Simulation summary

hybrid DFT (HSE06) gives the (100) surface of BaAuAl2Ge (I4mm) (8.9 Å film) (remark: doubtful: it includes the strain energy of another functional's geometry) a surface energy of 0.87 J/m2.
hybrid DFT (HSE06) predicts that a neutral Pd vacancy defect in Pd$_{3}$In (P6$_{3}$/mmc) (24-atom supercell) has a density of states within about 0.4 eV of the Fermi level of 0.370 states/eV per atom.